| Crystal | Symmetry | System | Method | Remark | Substitution energy [eV] |
|---|---|---|---|---|---|
| Cd$_{4}$Zn$_{2}$S$_{5}$Se | P3m1, #156 | Sb dopant on a Cd site (site 1 of 4), 1 in 12 | PBEsol | - | 2.35 |
| Cd$_{5}$Hg$_{3}$Se$_{6}$Te$_{2}$ | P1, #1 | Bi dopant on a Te site (next to 2 Cd and 2 Hg), 1 in 4 | TM | doubtful: it includes the strain energy of another functional's geometry | 1.58 |
| In$_{2}$Ga$_{4}$P$_{3}$As$_{3}$ | P1, #1 | Sn dopant on an In site (next to 2 As and 2 P), 1 in 4 | HSE06 | doubtful: it includes the strain energy of another functional's geometry | 1.45 |
| Hf$_{5}$Ga | Cmmm, #65 | Ge dopant on a Ga site, 1 in 6 | mBEEF | doubtful: it includes the strain energy of another functional's geometry | -0.06 |
| Sr7Ca3 | P-1 | Ba substituting for Sr (site 2 of 4), 1 in 21 | r²SCAN | - | 0.06 |
| Pd$_{7}$SnGe$_{2}$ | Fmmm, #69 | Pt dopant on a Pd site (11-fold site), 1 in 21 | PBEsol | - | 0.12 |
| Ga4Al3P7 | Imm2 | Si substituting for Ga (site 1 of 2), 1 in 8 | LDA | doubtful: it includes the strain energy of another functional's geometry | 1.24 |
| CoNi3Cu4 | P4mm | Mg substituting for Cu (site 2 of 3), 1 in 16 | r²SCAN | - | -0.04 |
| B2 nickel monoaluminide | Pm$\bar{3}$m, #221 | Ir dopant on an Al site, 1 in 16 | LDA | doubtful: it includes the strain energy of another functional's geometry | 1.24 |
| Ti$_{2}$NbCo$_{6}$Al$_{3}$ | Pmm2, #25 | Mg dopant on a Ti site (next to 4 Al and 8 Co), 1 in 8 | r²SCAN | - | 0.84 |
| Pb$_{2}$CdS$_{3}$ | P$\bar{3}$m1, #164 | Se dopant on a S site (next to 3 Cd and 3 Pb), 1 in 27 | PET-OMat-S (machine-learned potential) | - | 0.02 |
| copper monoxide | P4$_{2}$/mmc, #131 | S dopant on an O site, 1 in 16 | GAM | doubtful: a missing or small moment may come from starting with too little spin, or none | 1.32 |